Formula & Space group & System & Theory & Remark & Result \\
\hline
orthorhombic Ta₂W₂C₃N & Fmm2 & - & DFT-PBE & - & density of states within about 0.2 eV of the Fermi level 0.382 states/eV per atom \\
monoclinic ZrWMo₂N₄ & P2/m & +1.5% uniaxial strain along [010] & DFT-PBE & - & density of states within about 0.2 eV of the Fermi level 0.460 states/eV per atom \\
rhombohedral Ga₂Se₂Te & R3m & - & r2SCAN+rVV10 & - & density of states within about 0.2 eV of the Fermi level 0.260 states/eV per atom \\
rhombohedral Hf₂V₃N₅ & R-3m & +1.6% biaxial strain in the (0001) plane & DFT-PBEsol & - & density of states within about 0.2 eV of the Fermi level 0.726 states/eV per atom; mean in-plane stress, positive in tension 7.091 GPa \\
rhombohedral AgInO₂ & R-3m & on the lattice of NaInO2 & DFT-PBEsol & doubtful & density of states within about 0.2 eV of the Fermi level 0.104 states/eV per atom \\
YMnSi & P4/nmm & - & DFT-r2SCAN & - & density of states within about 0.2 eV of the Fermi level 0.482 states/eV per atom; spin polarisation near the Fermi level -61.25 %; largest spin moment on one atom 2.427 μB \\
hexagonal ordered BaHfSe₁.₅Te₁.₅ & P-6m2 & at 2 GPa & LAK & - & density of states within about 0.2 eV of the Fermi level 0.193 states/eV per atom \\
tetragonal Pb₂TiRuO₆ & I4/m & - & DFT-PBEsol & - & density of states within about 0.2 eV of the Fermi level 0.316 states/eV per atom; spin polarisation near the Fermi level -51.73 %; largest spin moment on one atom 1.310 μB \\
hexagonal VReSe₄ & P-6m2 & at 6 GPa & rev-vdW-DF2 & - & density of states within about 0.2 eV of the Fermi level 0.807 states/eV per atom; largest spin moment on one atom 0.000 μB \\
hexagonal TiReTe₄ & P-6m2 & - & DFT-PBEsol & - & density of states within about 0.2 eV of the Fermi level 0.722 states/eV per atom \\
hexagonal SrGa₂ & P6/mmm & - & PW91 & - & density of states within about 0.2 eV of the Fermi level 0.449 states/eV per atom; mean Fermi velocity 5.251 10⁵ m/s; shear modulus (Hill average) 31.08 GPa; Young's modulus (Hill average) 74.25 GPa; elastic constant C11 102.6 GPa; elastic constant C12 21.40 GPa \\
tetragonal NbSiC₂ & P-4m2 & - & DFT-PBE & - & density of states within about 0.2 eV of the Fermi level 0.658 states/eV per atom; mean Fermi velocity 3.352 10⁵ m/s \\